Simulation summary

VMnFeMg [P-43m] / PET-OMat-S (machine-learned potential) / bulk modulus: 65 GPa
CaAg6Ge2 [P4/mmm], on the lattice of CaAg6Sn2 / HSE06 / bulk modulus: 39 GPa
Na6H2ClF3 [Cm] / PBEsol / bulk modulus: 32 GPa
MnCoP [P-62m], lattice fixed to that of MnRhP / r2SCAN / bulk modulus: 50 GPa
LaY2Lu3O9 [Cm] / MACE-MPA-0 (machine-learned potential) / bulk modulus: 141 GPa
MgZrPd2 [P4/mmm] / r2SCAN (remark: doubtful) / bulk modulus: 72 GPa
ordered Zn0.4Cd0.6S0.2Se0.8 [Imm2] / PET-MAD-S 1.6+D3(BJ) (machine-learned potential) / bulk modulus: 57 GPa
Hf4Mn2Fe3Co3 [R-3m] / MACE-MPA-0 (machine-learned potential) / bulk modulus: 170 GPa